- a free-standing (100) film of 6 cation layers cut from antipolar orthorhombic (Pbca) Hf0.5Zr0.5O2, indexed on a 10.0 × 5.2 × 5.1 Å cell, Hf and Zr in alternate planes, at -3% biaxial strain, bare: r²SCAN+rVV10 (remark: not checked against measurements) tension-positive in-plane stress of the strain-matched bulk in the direction of the 4.91 Å cell edge -12.45 GPa, in-plane stress perpendicular to the 4.91 Å cell edge in the bulk crystal at the same strain (tensile positive) -14.12 GPa, in-plane shear stress along the 4.91 Å cell axis (absolute value, bulk reference at the same strain) 0.02 GPa